{"formula": "Si-H bond oxidation by aqueous HO₂⁻ (SiGe cluster model SiH(GeH₃)(OH)-H)", "case": "stepwise oxidative pathway, 1 M etchant, 3 added explicit waters", "xc": "r2SCAN-D4/SMD//B3LYP-D4", "remark": "this method missed its lab check", "Gibbs energy barrier at 25 °C (largest rise from the reactants or any minimum reached first) [kJ/mol]": 37.1, "log10 of the Eyring rate per bond in s⁻¹ (25 °C, 1 mol/L of etchant)": 6.3}
{"formula": "the aqueous cleavage of the Ge-Ge bond of Ge(OH)F2-GeH3 (a cluster model of germanium) by HF", "case": "3 further explicit waters, etchant at 1 mol/L, associative path", "xc": "ωB97M-V/SMD//B3LYP-D4", "remark": "this method missed its lab check; ωB97M-V's barriers for Ge and SiGe are far above those from measured etch rates", "Gibbs energy barrier at 25 °C (largest rise from the reactants or any minimum reached first) [kJ/mol]": 199.2, "log10 of the Eyring rate per bond in s⁻¹ (25 °C, 1 mol/L of etchant)": -22.1, "log10 of the second-order Eyring rate constant per bond in L mol⁻¹ s⁻¹ (25 °C, dilute limit)": -22.1}
{"formula": "aqueous cleavage of the Si-Si bond of SiF3-SiH2PH2 (a cluster model of phosphorus-doped silicon) by F⁻", "case": "with 3 extra explicit water molecules and 1 M etchant, via an associative route other than the lowest route identified", "xc": "PBE0-D3(BJ)/SMD//B3LYP-D4", "remark": "this method missed its lab check; rough, as a constrained structure stands in for a saddle", "Gibbs energy barrier at 25 °C (largest rise from the reactants or any minimum reached first) [kJ/mol]": 70.6}
{"formula": "H₃PO₄-mediated Si–N bond scission by water at the SiF₂-NH unit of the SiF₂NH(SiH₂NH) ring (silicon nitride cluster model, aqueous phase)", "case": "plus 3 explicit H2O, etchant conc. 1 M, proceeding associatively", "xc": "PBE0-D3(BJ)/SMD//B3LYP-D4", "remark": "this method missed its lab check; another path, with a much lower barrier, may be taken instead; ωB97M-V's Si-N barriers are far below those from measured etch rates", "Gibbs energy barrier at 25 °C (largest rise from the reactants or any minimum reached first) [kJ/mol]": 52.4, "log10 of the Eyring rate per bond in s⁻¹ (25 °C, 1 mol/L of etchant)": 3.6}
{"formula": "rupture of the Si–N bond of Si(OH)₂F-NHSiH₃ (a molecular model of silicon nitride) by the HF₂⁻ anion together with the NH₄⁺ cation in water", "case": "associative route in 1 M pre-associated etchant with 3 extra explicit solvent waters", "xc": "ωB97M-V/C-PCM//B3LYP-D4", "remark": "this method missed its lab check; ωB97M-V's Si-N barriers are far below those from measured etch rates", "Gibbs energy barrier at 25 °C (largest rise from the reactants or any minimum reached first) [kJ/mol]": 51.4, "log10 of the Eyring rate per bond in s⁻¹ (25 °C, 1 mol/L of preassociated etchant)": 3.8}
{"formula": "H₃PO₄-assisted hydrolysis of the B-O bond in B(OH)F-OSi(OH)₃ (a borosilicate glass cluster model) in aqueous solution", "case": "plus 3 explicit H2O, etchant conc. 1 M, proceeding associatively", "xc": "r2SCAN-D4/SMD//B3LYP-D4", "remark": "this method missed its lab check; rough, as its top isn't a saddle", "Gibbs energy barrier at 25 °C (largest rise from the reactants or any minimum reached first, even off the path) [kJ/mol]": 47.5, "log10 of the Eyring rate per bond in s⁻¹ (25 °C, 1 mol/L of etchant)": 4.5}
{"formula": "Ge–Se bond cleavage in GeH₂(OH)-SeGeH₃ (a cluster model of GeSe) by H₃PO₄ in aqueous solution", "case": "3 extra explicit H2O, [etchant] = 1 M, direct route, no adduct", "xc": "ωB97M-V/SMD//B3LYP-D4", "remark": "this method missed its lab check; rough, as its top isn't a saddle", "Gibbs energy barrier at 25 °C (largest rise from the reactants or any minimum reached first) [kJ/mol]": 81.3, "log10 of the Eyring rate per bond in s⁻¹ (25 °C, 1 mol/L of etchant)": -1.4, "log10 of the second-order Eyring rate constant per bond in L mol⁻¹ s⁻¹ (25 °C, dilute limit)": -1.4}
{"formula": "the aqueous cleavage of the Si-Si bond of SiF-Si at a corner of a ten-atom cage cut from silicon and capped with H, as on a (111) face (a cluster model of silicon) by NH2O⁻", "case": "3 further explicit waters, etchant at 1 mol/L, associative path", "xc": "LC-ωPBE-D3(BJ)/SMD//B3LYP-D4", "remark": "this method missed its lab check", "Gibbs energy barrier at 25 °C (largest rise from the reactants or any minimum reached first) [kJ/mol]": 62.5, "log10 of the Eyring rate per bond in s⁻¹ (25 °C, 1 mol/L of etchant)": 1.8}
{"formula": "oxidation of the Ge–Te bond in the GeTe cluster model GeH₂(OH)-TeGeH₃ by H₂O₂ in aqueous solution", "case": "3 further explicit waters, etchant at 1 mol/L, a second alternative to the lowest path found, multistep oxidation", "xc": "r2SCAN-D4/SMD//B3LYP-D4", "remark": "this method missed its lab check", "Gibbs energy barrier at 25 °C (largest rise from the reactants or any minimum reached first) [kJ/mol]": 72.1}
{"formula": "the aqueous cleavage of the W-O bond of WO2(OH)-OWO2OH (a cluster model of WO3) by HF", "case": "2 further explicit waters, etchant at 1 mol/L, an alternative to the lowest path found, a path on which the metal first binds the new group", "xc": "r2SCAN-D4/SMD//B3LYP-D4", "remark": "this method missed its lab check; the vibrations don't confirm a saddle; the metal has fewer neighbors than in many solids, so may react far more easily than its film; the metal may hold too few waters; ωB97M-V's barriers on metals are below measured ones; forms with a further bridge, which can be much lower, were left out", "Gibbs energy barrier at 25 °C (largest rise from the reactants or any minimum reached first) [kJ/mol]": 48.0}
{"formula": "aqueous-phase scission of the germanium–silicon bond in GeH₂(SiH₃)-SiH₃ (a molecular model for SiGe) by the HF₂⁻ ion", "case": "no additional explicit waters, 1 M etchant, associative alternative to the lowest path found", "xc": "DLPNO-CCSD(T)/CBS//B3LYP-D4 plus ωB97M-V/SMD solvation", "remark": "this method missed its lab check; with so few waters the barrier may be far off; ωB97M-V's barriers for Ge and SiGe are far above those from measured etch rates", "Gibbs energy barrier at 25 °C (largest rise from the reactants or any minimum reached first) [kJ/mol]": 157.9}
{"formula": "aqueous-phase scission of the germanium–silicon bond in GeH₂F-SiH₃ (a molecular model for SiGe) by the OH⁻ ion", "case": "plus 3 explicit H2O, etchant conc. 1 M, proceeding associatively", "xc": "ωB97M-V/C-PCM//B3LYP-D4", "remark": "this method missed its lab check; ωB97M-V's barriers for Ge and SiGe are far above those from measured etch rates", "Gibbs energy barrier at 25 °C (largest rise from the reactants or any minimum reached first) [kJ/mol]": 91.7, "log10 of the Eyring rate per bond in s⁻¹ (25 °C, 1 mol/L of etchant)": -3.3}
{"formula": "breaking of the Si–N bond by aqueous H₃PO₄ plus H₃O⁺ in a Si(OSiH₃)(NH₂)₂-NHSiH₃ cluster representing silicon oxynitride", "case": "associative route in 1 M pre-associated etchant with 3 extra explicit solvent waters", "xc": "ωB97M-V/SMD//B3LYP-D4", "remark": "this method missed its lab check; probably overstates the barrier, as another protonated group would leave first; ωB97M-V's Si-N barriers are far below those from measured etch rates", "Gibbs energy barrier at 25 °C (largest rise from the reactants or any minimum reached first) [kJ/mol]": 37.1, "log10 of the Eyring rate per bond in s⁻¹ (25 °C, 1 mol/L of preassociated etchant)": 6.3}
{"formula": "aqueous-phase scission of the silicon–germanium bond in SiH₂(GeH₃)-GeH₃ (a molecular model for SiGe) by the HF₂⁻ ion", "case": "with 2 extra explicit water molecules and 1 M etchant, via an associative route other than the lowest route identified", "xc": "PBE0-D3(BJ)/SMD//B3LYP-D4", "remark": "this method missed its lab check; ωB97M-V's barriers for Ge and SiGe are far above those from measured etch rates", "Gibbs energy barrier at 25 °C (largest rise from the reactants or any minimum reached first) [kJ/mol]": 100.5}
{"formula": "H₃O⁺-mediated Ge–O bond hydrolysis in Ge(OH)₃–OGe(OH)₃ (GeO₂ cluster model) in aqueous solution", "case": "plus 4 explicit H2O, etchant conc. 1 M, proceeding associatively", "xc": "r2SCAN-D4/SMD//B3LYP-D4", "remark": "this method missed its lab check; probably too high, as the hydronium must stay beside the bond", "Gibbs energy barrier at 25 °C (largest rise from the reactants or any minimum reached first) [kJ/mol]": 37.8, "log10 of the Eyring rate per bond in s⁻¹ (25 °C, 1 mol/L of etchant)": 6.2}
{"formula": "the aqueous cleavage of the Zr-O bond of Zr(OH)3-OZr(OH)3 (a cluster model of ZrO2) by acid hydrolysis with H3O⁺", "case": "4 further explicit waters, etchant at 1 mol/L, hydrolysis", "xc": "ωB97M-V/SMD//B3LYP-D4", "remark": "this method missed its lab check; the metal has fewer neighbors than in many solids, so may react far more easily than its film; the metal may hold too few waters; ωB97M-V's barriers on metals are below measured ones; forms with a further bridge, which can be much lower, were left out", "Gibbs energy barrier at 25 °C (largest rise from the reactants or any minimum reached first) [kJ/mol]": 55.1, "log10 of the Eyring rate per bond in s⁻¹ (25 °C, 1 mol/L of etchant)": 3.1}